Simulation summary

crystal & space group & system & functional & remark & result & observed \\
\hline
BaMgPH & P3m1 & - & r2SCAN meta-GGA & - & reciprocal of the direction-averaged inverse hole effective mass 0.645 m_0 & - \\
TiNbCo4 & Pmma & 2 + 2 superlattice & SevenNet-0 (machine-learned potential) & - & volume per atom 12.5 Å^3/atom & - \\
CsRbMgCdSb2 & Pmm2 & 1/1 superlattice & PET-OMAD-S (machine-learned potential) & - & modulus of rigidity (Hill average) 11.07 GPa; Young's modulus E in the Hill approximation 27.72 GPa; maximum phonon frequency at Γ (simulation cell) 224.4 1/cm; VRH Poisson's ratio 0.252; polycrystalline longitudinal elastic wave velocity v_l 2.623 km/s; polycrystalline shear wave velocity 1.510 km/s & - \\
BaSrAg4Pd2 & C2/m & 2/2 superlattice & PET-OMAD-S (machine-learned potential) & - & volume per atom 22.5 Å^3/atom & - \\
K2Al2SeS3 & Cm & - & HSEsol & - & calculated band gap 2.85 eV & - \\
Zn4SeTe3 & R3m & - & PBEsol+U & - & reciprocal of the direction-averaged inverse hole effective mass 0.195 m_0 & - \\
VGeO2 & R-3m & - & HSE06 hybrid DFT & - & net magnetic moment μ 0.49 μ_B/atom & - \\
YLuNi4Sb2 & P-3m1 & 2 + 2 superlattice & PET-OMat-S (machine-learned potential) & - & volume per atom 17.3 Å^3/atom & - \\
InSb2Se & - & atomically thin sheet, bilayer, parallel stacking, Sb over Se & HSE06+D3(BJ) & doubtful & E_vac − E_F 5.35 eV & - \\
AlB2 & P6/mmm & - & r2SCAN meta-GGA & - & unit-cell edge length a 2.995 Å; unit-cell edge length c 3.263 Å; volumetric mass density 3.183 g/cm³; mean nearest-neighbour (NN) spacing 1.945 Å; mean separation ⟨d⟩ between aluminum and its 12 closest neighbors 2.377 Å & a = 3.006 Å (hexagonal), density 3.17 g/cm³ (theoretical density) \\
TaTiW2 & P4/mmm & 1/1 superlattice & PET-MAD-S 1.6 (machine-learned potential) & - & E_form -0.05 eV per atom & - \\
Rb2Cu2SSe & Amm2 & - & PET-MAD-S 1.6 (machine-learned potential) & - & modulus of rigidity (Hill average) 8.78 GPa; Young's modulus E in the Hill approximation 22.59 GPa; maximum phonon frequency at Γ (simulation cell) 405.6 1/cm; VRH Poisson's ratio 0.286; polycrystalline longitudinal elastic wave velocity v_l 2.861 km/s; polycrystalline shear wave velocity 1.565 km/s & - \\
Sc2Ag2Cu2InGa & P-4m2 & 3/3 superlattice & HSE06 hybrid DFT & - & density of states N(E) averaged over approximately E_F ± 0.4 eV 0.284 states/eV per atom & - \\
Hf3Nb3Si2 & R32 & 1/1 superlattice & MACE-MPA-0 (machine-learned potential) & - & modulus of rigidity (Hill average) 76.83 GPa; Young's modulus E in the Hill approximation 201.3 GPa; maximum phonon frequency at Γ (simulation cell) 211.5 1/cm; VRH Poisson's ratio 0.310; polycrystalline longitudinal elastic wave velocity v_l 5.199 km/s; polycrystalline shear wave velocity 2.727 km/s & - \\
Cu2AlFeS4 & I-4 & - & MVS & - & net magnetic moment μ 0.62 μ_B/atom & - \\
HfZrNi2Si4 & P4mm & - & DFT-LDA & - & density of states N(E) averaged over approximately E_F ± 0.4 eV 0.615 states/eV per atom & - \\
NbCu2Al & P4/mmm & - & DFT (PBEsol) & - & volume per atom 13.6 Å^3/atom & - \\
Hf4AgHgN2 & P-6m2 & 1 + 1 superlattice & r2SCAN meta-GGA & - & E_form -1.00 eV per atom & - \\
BaPb2 & P-3m1 & - & PET-OMAD-S (machine-learned potential) & - & E_form -0.47 eV per atom & - \\
Cs2LaScCd2S6 & Amm2 & 2/2 superlattice & r2SCAN meta-GGA & - & photon energy at which the absorption coefficient reaches 10 μm⁻¹ 3.164 eV; reflectance (589 nm) 17.48 %; 589 nm refractive index 2.437; k at 589 nm 0.000; 193 nm refractive index 2.065; k at 193 nm 1.334 & - \\
Hf4MnFeIr2 & P4/nmm & 2 + 2 superlattice & DFT (PBEsol) & - & E_form -0.66 eV per atom & - \\
NbCoSi & F-43m & - & MS-B86bl & - & reciprocal of the direction-averaged inverse hole effective mass 0.564 m_0 & - \\
Hf4CN2 & I-4m2 & - & DFT (PBEsol) & - & E_form -1.42 eV per atom & - \\
W2Pd4CdAu & R-3m & 2 + 2 superlattice & r2SCAN meta-GGA & - & volume per atom 15.9 Å^3/atom & - \\